DFT results

DFT (LDA) predicts that an uncharged 180° domain wall in an NbOI2-type monolayer of NbOI2 (at +2% strain along the metal-oxygen chain axis with the other axis held, started between two pairs of chains, two walls per 4 cells) (remark: not checked against measurements; the wall may be at a saddle, and functionals differ widely) has a wall energy (negative if stripes are preferred) of -0.04 meV/Å, a wall width (from the steepest gradient between rows) of 4.3 Å and a peak polar displacement between the walls as a share of the uniform layer's of 0.99.
r2SCAN+rVV10 gives an uncharged 180° domain wall in a CuInP2S6-type monolayer of CuInP2S6 (started between two rows of mobile ions, two walls per 4 cells) (remark: not checked against measurements; the wall may be at a saddle, and functionals differ widely) a wall energy (negative if stripes are preferred) of -7.76 meV/Å, a wall width (from the steepest gradient between rows) of 5.3 Å and a peak polar displacement between the walls as a share of the uniform layer's of 1.01.
r2SCAN+rVV10 predicts that an uncharged 180° domain wall in an SnS-type monolayer of SnSe (at -2% strain along the armchair axis with the other axis held, started on a row with an upper metal, two walls per 10 cells) (remark: not checked against measurements; the wall may be at a saddle, and functionals differ widely) has a wall energy (negative if stripes are preferred) of 31.72 meV/Å, a wall width (from the steepest gradient between rows) of 10.30 Å and a peak polar displacement between the walls as a share of the uniform layer's of 0.95.
DFT (LDA) predicts that an uncharged 180° domain wall in an NbOI2-type monolayer of NbOCl2 (started between two pairs of chains, two walls per 2 cells) (remark: not checked against measurements; the wall may be at a saddle, and functionals differ widely) has a wall energy (negative if stripes are preferred) of 0.10 meV/Å and a peak polar displacement between the walls as a share of the uniform layer's of 0.92.